Computed values

* AgAlSnS₄ (P4₁22): r²SCAN modulus of rigidity 30 GPa, Young's modulus E 79 GPa
* La3AlC3 (Pmma): r2SCAN+rVV10 modulus of rigidity 34 GPa, Young's modulus E 86 GPa
* NbPd₁₅B₈ (Cm): r²SCAN modulus of rigidity 42 GPa, Young's modulus E 118 GPa
* Ba₂AuInO₄ (P4/mmm): r2SCAN+rVV10 modulus of rigidity 21 GPa, Young's modulus E 58 GPa
* Sc₄SiS₃ (I4/mmm): r²SCAN modulus of rigidity 67 GPa, Young's modulus E 163 GPa
* Ba₂YCoO₅ (P2₁/c): r²SCAN modulus of rigidity 39 GPa, Young's modulus E 103 GPa
* Ag₂ZnSiSe₄ (I4̄): r²SCAN modulus of rigidity 16 GPa, Young's modulus E 44 GPa
* Rb2Ga2B2P4O16(OH)2 (P-1): r²SCAN modulus of rigidity 45 GPa, Young's modulus E 112 GPa